First-principles data

We ran DFT-r2SCAN on SrCd3In6O12Te (space group R3m) and found that its calculated electronic band gap is 1.22 eV.
We ran M11 on Ca2SnSe3 (space group P-3m1) (on the lattice of Ca2SnS3) and found that its calculated electronic band gap is 5.73 eV.
We ran HISS on rock salt SnTe (space group Fm-3m, no. 225) and found that its calculated electronic band gap is 0.36 eV. In experiments on it, the band gap is 0.18 eV (NaCl type, at L).
We ran DFT-PBEsol on Ca5Mg (space group P4/mmm, no. 123) and found that its calculated electronic band gap is 0.00 eV.